{"compound": "Sr4SbAsBr2", "space_group": "I-4m2", "method": "DFT (PBEsol)", "bulk modulus B [GPa]": 29}
{"compound": "Sr2V3O8", "space_group": "C2/m", "method": "MACE-MPA-0 (machine-learned potential)", "bulk modulus B [GPa]": 108}
{"compound": "W3Ir", "space_group": "Pm-3n", "method": "SOGGA", "bulk modulus B [GPa]": 349}
{"compound": "WFe4", "space_group": "I4/m", "method": "PET-OMat-S (machine-learned potential)", "bulk modulus B [GPa]": 141}
{"compound": "B1 scandium phosphide", "method": "MACE-MPA-0 (machine-learned potential)", "bulk modulus B [GPa]": 102}
{"compound": "ZrTe2 (zirconium ditelluride)", "space_group": "P63mc", "method": "r²SCAN+D3(BJ)", "bulk modulus B [GPa]": 25}
{"compound": "In3N2As", "space_group": "I-4m2", "method": "r2SCAN meta-GGA", "bulk modulus B [GPa]": 100}
{"compound": "CoCu", "space_group": "Pmma", "system": "P = 20 GPa", "method": "DFT (PBEsol)", "bulk modulus B [GPa]": 290}